1. clean Cu(111), ordered monolayer of the phosphonic acid C10H6F17O3P (R-PO(OH)2 → RPO3H* + ½ H2, R = 1H,1H,2H,2H-perfluorodecyl), surface density 3.64 molecules per nm², 2 in each cell: BEEF-vdW on rev-vdW-DF2 geometries (remark: not checked against measurements) monolayer formation energy per molecule from the uncoated substrate and the vapor (negative values favorable) -1.78 eV, φ (uncoated substrate) 4.97 eV